RbCl3 in R-3m; HSE06; computed band gap 4.09 eV
silver mercury tin sulfide (Ag₂HgSnS₄) in I4̄2m, No. 121, uniaxially strained by +0.5% along [001]; HSE06; computed band gap 1.02 eV [observed: unstrained Ag2HgSnS4 (wurtzite-stannite, Pmn21): band gap 1.32 eV]
gallium aluminum phosphide (Ga₂Al₃P₅) in I4̄m2, No. 119, with the lattice vectors of Ga₂Al₃As₅; HSE06; computed band gap 2.33 eV
scandium gallium nitride (Sc₅GaN₆) in Pmmm, No. 47, with the lattice vectors of Sc₅InN₆; WC; computed band gap 0.30 eV